Crystal; Symmetry; Case; Functional; Result
ordered Si0.5Ge0.5C; #40; -; r2SCAN; "crystallographic density Dx 3.658 g/cm3; mean nearest-neighbour (NN) spacing 1.727 Å; a 2.657 Å; unit-cell parameter b 10.14 Å; length of lattice vector c 8.405 Å; mean nearest-neighbour distance of Si 1.945 Å"
BaAgBiTe3; P21/m; -; PBEsol; formation energy -0.71 eV atom⁻¹
AgGa2BiSe2; I-4m2; -; PBEsol+D3; electronic density of states near the Fermi level (within about 0.2 eV) 0.145 states/eV per atom
CoGeSTe; #8; in the unit cell of SnGeSTe; BLYP; "electronic density of states near the Fermi level (within about 0.2 eV) 0.646 states/eV per atom; DOS spin polarization near EF -59.87 %; largest single-site spin moment (m_max) 1.502 μB"